Q: What does BEEF-vdW on rescaled rev-vdW-DF2 geometries give for the Ta_Al defect in the topmost plane of the Al-terminated (100) surface of NiAl (remark: the same calculation in rev-vdW-DF2 missed its lab check on pure metals)?
A: The seg. energy (ref. like site at depth 5.7 Å, negative favors this site) is 0.04 eV.